Formula & Space group & Case & Theory & Remark & Result \\
\hline
InGaTe2 & I4/mcm & (101) surface, 5.2 Å film & PBEsol & - & ionization potential 4.64 eV \\
CsAsH2 & Cm & (010) surface, 11.9 Å film & PBEsol & - & ionization potential 3.49 eV \\
orthorhombic Mg$_5$In (100) surface & Amm2 & t$_{film}$ = 4.8 Å & TM & doubtful & density of states N(E) averaged over approximately E$_F$ ± 0.2 eV 0.663 states/eV per atom \\
monoclinic ordered Mg$_{0.2}$Cd$_{0.8}$S$_{0.6}$Te$_{0.4}$ & Cm & - & r²SCAN & - & directional harmonic mean hole mass ⟨1/m$_h$*⟩⁻¹ 0.347 mₑ \\
LaScC & Pmmn & neutral C vacancy, 36-atom cell, from the pure elements & r2SCAN+SOC & doubtful: it includes the strain energy of another functional's geometry & formation energy E$_f$ 1.61 eV \\
monoclinic ZnSnAsSb (010) surface & Cc & t$_{film}$ = 4.3 Å & PET-OMAD-S (machine-learned potential) & - & specific surface energy 0.49 J m⁻² \\
tetragonal TiV$_2$N & P4/nmm & - & r²SCAN & - & density of states N(E) averaged over approximately E$_F$ ± 0.4 eV 0.766 states/eV per atom \\
monoclinic ordered Mg$_{0.375}$Cd$_{0.25}$Zn$_{0.375}$S & Pm & In$_{\mathrm{Mg}}$ (site 3 of 3), on 1 of 6 sublattice sites & HSE06 & - & theoretical gap between the highest occupied and lowest unoccupied levels 0.000 eV \\
monoclinic CsKSe$_5$ & Cm & - & HSE06 & - & theoretical maximum gap around the Fermi energy 1.536 eV; theoretical gap between the highest occupied and lowest unoccupied levels 1.536 eV \\
monoclinic V$_3$Rh$_7$ (100) surface & C2/m & t$_{film}$ = 13.3 Å & PBEsol & - & density of states N(E) averaged over approximately E$_F$ ± 0.2 eV 0.935 states/eV per atom \\
Pt7Cu5 & Pmm2 & Co substituting for Pt (site 5 of 5), 4.76% Co & PBEsol & - & density of states N(E) averaged over approximately E$_F$ ± 0.4 eV 0.785 states/eV per atom; spin polarization near the Fermi level -10.06 %; highest spin magnetic moment among all atomic sites 1.871 μ_B \\
Ta4SnC2P & - & (11-20) film, about 8 Å thick (on the ordered crystal's own axes) & r²SCAN & - & E$_{vac}$ − E$_F$ 4.21 eV \\